* cubic Hf₄C₃N in Pm3̄m: GGA-PBE calculated band gap 0.0 eV
* monoclinic NaCuH₂Se₂ in C2: HSE03 calculated band gap 2.9 eV
* cubic BaTiO₃, +1.5% uniaxial strain along [110]: HSE calculated band gap 3.1 eV; vs experiment: unstrained BaTiO3 (Pm-3m): band gap = 3.41 eV (thermal gap from high-temperature equilibrium conductivity (above 600 C), conductivity minimum vs PO2)
* hexagonal La₂O₃: GW (G0W0@PBE) calculated band gap 5.4 eV; vs experiment: band gap = 5.7 eV